Computed values

Within transition-state theory on r2SCAN+rVV10, the etch step (*Ge)(*GeH)2GeH + HBr(g) → (*Ge)(*GeH)2GeBr + H2(g) (HBr replacing H) on Ge(110), with one H on each top Ge atom (1.36 nm² cell) (remark: this method missed its lab check on barriers) is found to have a log10 reaction rate (s⁻¹ per free site, from gas, 1 Torr, 25 °C) of -13.3, a log10 reaction rate (s⁻¹ per free site, from gas, 1 Torr, 250 °C) of -6.1, a log10 reaction rate (s⁻¹ per free site, from gas, 1 Torr, 600 °C) of -2.2, a log10 of the rate constant in s⁻¹ for passage from the adsorbed state through the TS at 25 °C of -6.2 and a log10 of the rate constant in s⁻¹ for passage from the adsorbed state through the TS at 250 °C of 1.9.

Within r2SCAN+rVV10, MoCl5 adsorbed on a full inhibitor layer of butyl(dimethylamino)dimethylsilane (bound by SiMe2(nBu)(NMe2) → SiC8H20N* + ½ H2; 2.0 per nm²), less one molecule per cell, on W(110) (clean surface) (1.48 nm² surface unit cell) (remark: not checked against measurements) is found to have an adsorption energy of the intact molecule, negative when bound of -6.71 eV.

the tetragonal (P42/nmc) phase of HfO₂ doped with Cd on 3.12% of cation sites, with 1.56% of the O sites vacant for charge compensation (no applied stress, one SQS realization with cell contents Hf₃₁CdO₆₃) was studied in DFT (PBEsol) (remark: not checked against measurements; the tetragonal cell is distorted, and is tetragonal only on average; the atoms moved further after the cell was relaxed, which leaves some stress), where its shortest cell edge in the pseudocubic setting equals 5.058 Å, its pseudocubic lattice parameter bpc, with apc ≤ bpc ≤ cpc equals 5.058 Å and its long-axis lattice parameter of the pseudocubic cell equals 5.167 Å.

Within r2SCAN+rVV10//rev-vdW-DF2, Ir(C₂H₅)F₅* → IrF₅* + C₂H₅* on Al/Ir-terminated IrAl(110) (remark: the same calculation in rev-vdW-DF2 missed its lab check; only an estimate, as no saddle converged) is found to have an activation barrier relative to the adsorbed reactant of 0.84 eV.

interstitial F at the metastable form of the coincidence interface of C54 TiSi2(001) with N-terminated wurtzite AlN(000-1) (one solute atom per 0.79 nm², matched at 4:9 surface cells, rotated by 0.1°, AlN strained by 2.5% and 1.9%, with a the shortest axis and c the longest) was studied in RPBE (remark: the same calculation in r2SCAN missed its lab check; an idealized interface, with no sites tried inside the AlN; the clean interface may be only metastable; a lower, rearranged form on a fracture surface isn't counted; the conductor would break within itself first; includes a transfer of charge that parted faces wouldn't have), where its Rice-Wang ΔW_sep per solute, solute retained on the cleaved AlN surface (< 0 embrittling) equals 1.09 eV.

the gas-phase dissociative electron attachment e⁻ + MoO2H → MoO2⁻ + H was studied in ωB97M-V//ωB97X-D3(BJ) (remark: not checked against measurements), where its 0 K thermochemical limit for the reaction equals 0.94 eV.

the Si-terminated NiSi₂(111) surface with one Si atom at 3.0 Å depth replaced by Hf was studied in rev-vdW-DF2 (remark: this method missed its lab check on pure metals), where its substitutional formation energy E_form (Hf supplied by solid hafnium, Si removed to solid silicon) equals -0.28 eV and its E_seg (vs. equivalent site 4.6 Å deep, negative when this site is preferred) equals -0.31 eV.

Within r2SCAN+rVV10, a short-circuited Pt(111)/wurtzite Al₀.₆₇Sc₀.₃₃N(0001)/Pt(111) capacitor (8 cation planes thick, ordered alloy with zigzag chains of the rarer cation, fcc Pt strained to fit the film, abrupt single-domain model, with Al in place of all the outermost cations at its top interface, polarized toward the top interface, at the interface that the polarization points away from) (remark: not checked against measurements) is found to have a N_contacts/A for N(film)–Pt(electrode) of 10.9 per nm², a minimum distance between N in the film and Pt in the electrode of 2.09 Å, a mean interfacial bond length between film N and electrode Pt of 2.12 Å, a N_contacts/A for Sc(film)–Pt(electrode) of 14.5 per nm², a minimum distance between Sc in the film and Pt in the electrode of 2.66 Å and a mean interfacial bond length between film Sc and electrode Pt of 3.32 Å.

Within ωB97M-V//ωB97X-D3(BJ), the dissociative (e,2e) ionization of gas-phase Rh(SiH₃)(CO) to SiH₃⁺ and neutral Rh(CO) (remark: not checked against measurements; unsure, as CCSD(T) disagrees) is found to have a 0 K thermochemical limit for the reaction of 10.67 eV.

Within r2SCAN+rVV10, a Ru dopant on a Ge site in alpha-GeTe (R3m) is found to have a net atomic charge of Ru from Bader analysis, defect charge state 0 of 0.07 e, a net atomic charge of Ru from Bader analysis, defect charge state -3 of -0.34 e and a net atomic charge of Ru from Bader analysis, defect charge state -4 of -0.39 e.

AlZr₂ (I4/mcm) (J ∥ [100] on (001), single crystal, Fuchs-Sondheimer-type diffuse surfaces with p = 0) was studied in r2SCAN + a Boltzmann size-effect model (remark: not checked against measurements; its bulk resistivity comes from a calculation that missed its lab check), where its 295 K resistivity of a 5 nm-thick film equals 61.6 μΩ cm, its 295 K resistivity of a 10 nm-thick film equals 57.1 μΩ cm and its 295 K resistivity of a 20 nm-thick film equals 54.7 μΩ cm.

the reaction CH3CHCHC* → CH2CHCHC* + H* on Al/Ni-terminated NiAl(110) was studied in harmonic transition-state theory on optB88-vdW//rev-vdW-DF2 (remark: the same calculation in rev-vdW-DF2 missed its lab check on barriers), where its log₁₀ of the forward rate constant kf (s⁻¹) at 200 °C equals 5.1, its log₁₀ of the forward rate constant kf (s⁻¹) at 300 °C equals 6.5, its log₁₀ of the forward rate constant kf (s⁻¹) at 400 °C equals 7.5 and its log10 of the reverse reaction rate per site in s⁻¹ at unit coverages and 300 °C equals 7.9.

the intermediate in the aqueous cleavage of the Al-O bond of Al(OH)2(H2O)-OAl(OH)2(H2O) (a cluster model of Al2O3) by acetic acid (3 further explicit waters, etchant at 1 mol/L, a path on which the metal first binds the new group; at this point: with the bond whole and a new group other than water on the metal) was studied in B3LYP-D4/C-PCM, where its r(Al–O_leaving) equals 1.834 Å.

Within LDA on r2SCAN geometries, the I2 stacking fault on (0001) in InN (P63mc) is found to have a change in electron potential energy across the fault in the direction of the cation face of -0.167 eV.

A Ca dopant on a Mg site in MgO was studied in r2SCAN meta-GGA, where its net atomic charge of Ca from Bader analysis, defect charge state 0 equals 1.47 e.

SrTiO₃ (perovskite, 4 f.u. cell, 1 Ba in place of Sr) ((111) film at 0% biaxial strain, space group Pm, pseudocubic axes a ≤ b ≤ c) was studied in DFT-LDA (remark: the same calculation in r2SCAN+rVV10 missed its lab check; for one orientation of the dopants; the cell is polar, so this may be a frozen ferroelectric's response; its symmetry isn't settled; r2SCAN+rVV10 missed a lab check of how strain shifts anatase's soft mode; omits the quantum motion that keeps real SrTiO3 non-polar), where its polar soft-mode frequency ωSM along a equals 61 cm-1, its soft-mode frequency along the b axis equals 71 cm-1, its frequency of the soft mode polarized along c equals 71 cm-1, its a-axis soft-mode contribution normalized to the a-axis ionic dielectric constant equals 0.92, its b-axis soft-mode contribution normalized to the b-axis ionic dielectric constant equals 0.57 and its soft-mode fraction of the ionic dielectric constant along c equals 0.57.

The Ge–vacancy pair (V_Si–Ge_Si) in Si (spin-polarized, total moment 0 μB at charge state +2 and 1 μB at charge state +1) was studied in HISS (remark: such barriers missed their lab check, and real ones can be far lower), where its hole capture barrier Eb (classical, CCD, initial charge state q = +1) equals 0.02 eV and its activation barrier for capture of a hole at charge +1, Marcus model equals 0.01 eV.

Within r2SCAN+rVV10//rev-vdW-DF2, surface-bound SiClF on IrSi (011) in the b < a < c axis setting, Si-terminated (remark: the same calculation in rev-vdW-DF2 missed its lab check) is found to have an energy of formation from HF(g), SiH₄(g), HCl(g) and H₂(g) of -3.87 eV.

The vacancy–P complex (V_O–P_Si) in low quartz (O₂Si) (total magnetization (μB): 1 for q = 0, 0 for q = -1, metastable minimum for q = -1) was studied in HISS (remark: such values missed their lab check), where its Franck–Condon relaxation energy in charge state 0 after a vertical transition from charge state -1 equals 1.46 eV, its Huang–Rhys factor in charge state 0, starting from the geometry of charge state -1 equals 41, its ħω_eff, charge state q = 0, along the 0/-1 configuration coordinate equals 29 meV, its Franck–Condon relaxation energy in charge state -1 after a vertical transition from charge state 0 equals 1.60 eV, its Huang–Rhys factor in charge state -1, starting from the geometry of charge state 0 equals 41 and its ħω_eff, charge state q = -1, along the 0/-1 configuration coordinate equals 33 meV.

A P dopant on an O site in monoclinic HfO₂ (P2₁/c) (3-fold Hf-coordinated O site, mean distance 2.08 Å, total magnetic moment 0 μB for q = +1 and 1 μB for q = 0) was studied in DD-r2SCAN (remark: it has rearranged away from the named sites; a lower electronic state was found; one charge is never the lowest (negative U); such values missed their lab check), where its Franck–Condon relaxation energy in charge state +1 after a vertical transition from charge state 0 equals 2.27 eV, its Huang–Rhys factor in charge state +1, starting from the geometry of charge state 0 equals 48, its ħω_eff, charge state q = +1, along the +1/0 configuration coordinate equals 45 meV, its Franck–Condon relaxation energy in charge state 0 after a vertical transition from charge state +1 equals 1.91 eV, its Huang–Rhys factor in charge state 0, starting from the geometry of charge state +1 equals 71 and its ħω_eff, charge state q = 0, along the +1/0 configuration coordinate equals 24 meV.

Ru(101̄1) slab with a NH₂ adsorbate layer (0.93 nm² surface supercell) was studied in rev-vdW-DF2, where its work function at a coverage of 9.7 per nm² equals 2.50 eV, its mean Bader charge per adsorbate at 9.7 per nm² equals -0.39 e, its work function at a coverage of 10.8 per nm² equals 2.40 eV, its mean Bader charge per adsorbate at 10.8 per nm² equals -0.39 e, its work function at a coverage of 11.9 per nm² equals 2.73 eV and its mean Bader charge per adsorbate at 11.9 per nm² equals -0.38 e.

N_Ti defect at a depth of 1.0 Å in Si-terminated C49-TiSi₂(021) (axes a < c < b, N relaxes off the site) was studied in RPBE on rescaled rev-vdW-DF2 geometries (remark: the same calculation in rev-vdW-DF2 missed its lab check on pure metals; the real surface would probably be partly covered by its own adatoms; metastable, as a structure with a displaced host atom lies lower), where its substitutional impurity formation energy (μ_N set by gaseous NH₃ minus 3/2 H₂, μ_Ti by bulk solid Ti) equals 2.73 eV and its E_seg (vs. equivalent site 4.5 Å deep, negative when this site is preferred) equals -1.35 eV.

aqueous-phase [RuBr(H₂O)₅]2+ (octahedral structure, 2S + 1 = 2) was studied in B3LYP-D4/C-PCM with no outer waters, where its distance from the most positive H to its bonded O atom equals 0.975 Å, its zero-point energy correction equals 340.3 kJ/mol and its coordination number of the Ru center equals 6.

Within DFT (PBEsol), SrTiO₃ (perovskite, 4 f.u. cell, 3 Ba in place of Sr) (lowest arrangement found, (001) film at +2% biaxial strain, space group Pmm2, pseudocubic axes a ≤ b) (remark: the same calculation in r2SCAN+rVV10 missed its lab check; for one orientation of the dopants; the cell is polar, so this may be a frozen ferroelectric's response; r2SCAN+rVV10 missed a lab check of how strain shifts anatase's soft mode; omits the quantum motion that keeps real SrTiO3 non-polar) is found to have a polar soft-mode frequency ωSM along a of 146 cm-1, a soft-mode frequency along the b axis of 146 cm-1, a frequency of the soft mode polarized along c of 126 cm-1, an a-axis soft-mode contribution normalized to the a-axis ionic dielectric constant of 0.19, a b-axis soft-mode contribution normalized to the b-axis ionic dielectric constant of 0.19 and a soft-mode fraction of the ionic dielectric constant along c of 0.20.